DFT results

crystal; theory; remark; thermodynamic threshold (T = 0 K) [eV]
gas-phase dissociative electron attachment e⁻ + GeH2(tBu) → GeH2⁻ + tBu; CCSD(T)//ωB97X-D3(BJ); not checked against measurements; 0.80
gas-phase dissociative ionization e⁻ + Mo(MeCp)(NO) → Mo(MeCp)⁺ + NO + 2 e⁻; B2GP-PLYP-D3(BJ)//ωB97X-D3(BJ); "not checked against measurements; a ground state's spin is unsure; spin-contaminated"; 8.77
ScCl3⁻ formation from gaseous ScCl3(AsH3) by electron-induced dipolar dissociation with loss of AsH3⁺; B2GP-PLYP-D3(BJ)//ωB97X-D3(BJ); not checked against measurements; 8.80
gas-phase dissociative electron attachment e⁻ + BMe2(NCO) → BMe2 + NCO⁻; CCSD(T)//ωB97X-D3(BJ); not checked against measurements; 2.28
reaction HfClBr(g) + e⁻ → HfCl⁻(g) + Br(g); PBE0-D3(BJ)//ωB97X-D3(BJ); not checked against measurements; 4.08
gas-phase EI fragmentation BBrI2 + e⁻ → [BI2]⁺ + Br + 2e⁻; PBE0-D3(BJ)//ωB97X-D3(BJ); not checked against measurements; 11.02
the gas-phase dissociative ionization e⁻ + SiHFBr → SiHBr + F⁺ + 2 e⁻; r2SCAN-D4//ωB97X-D3(BJ); not checked against measurements; 22.87
ionizing electron–Ru(PF3)4 collision in the gas phase that yields the Ru(PF3)3 cation, a neutral PF3 fragment and 2 free electrons; B2GP-PLYP-D3(BJ)//ωB97X-D3(BJ); not checked against measurements; 9.68
gas-phase ion-pair formation e⁻ + TaCl5(SMe2) → TaCl4(SMe2)⁺ + Cl⁻ + e⁻; r2SCAN-D4//ωB97X-D3(BJ); not checked against measurements; 6.65
gas-phase DEA pathway of Ru(CO)4(OH2) with Ru(CO)4⁻ as the ionic fragment and H2O as the neutral fragment; B2GP-PLYP-D3(BJ)//ωB97X-D3(BJ); not checked against measurements; -1.70
the gas-phase dissociative electron attachment e⁻ + Fe(PF3)3 → Fe(PF3)2 + PF3⁻; ωB97M-V//ωB97X-D3(BJ); not checked against measurements; 1.85
the gas-phase dissociative ionization e⁻ + TiF2(NMe2)2 → TiF(NMe2)2 + F⁺ + 2 e⁻; r2SCAN-D4//ωB97X-D3(BJ); not checked against measurements; 23.81